* organosilicate glass (SiCOH) with CH3/Si = 2/3 (Si27C18O45H54 model), reaction Si-O + HBr → Si-Br + H-O of one molecule with one Si-O bond, at the top of the reaction barrier for one typical 1.61 Å bond, first shell of attacked Si: 4 O, of departing O: 2 Si, starting angle at O 145°: r²SCAN+rVV10 (remark: the glass is a bond-switching model) distance of the departing oxygen atom from the attacked silicon atom 2.03 angstrom, separation between the Si under attack and the incoming molecule's Br 2.40 angstrom, interatomic distance between the reacting molecule's Br and the migrating H 2.16 angstrom, d(O_leaving–H_transferred) 0.98 angstrom
* SiO2 with an amorphous structure, reaction Si-O + NH3 → Si-NH2 + H-O of one molecule with one Si-O bond, in the product structure for one 1.63 Å bond of the attacked SiO4 unit, selected for low transition-state energy, the leaving O bridging 2 Si at an angle of 143°: r²SCAN+rVV10 (remark: a learned potential made the glass) distance of the departing oxygen atom from the attacked silicon atom 3.15 angstrom, separation between the Si under attack and the incoming molecule's N 1.71 angstrom, interatomic distance between the reacting molecule's N and the migrating H 1.79 angstrom, d(O_leaving–H_transferred) 0.99 angstrom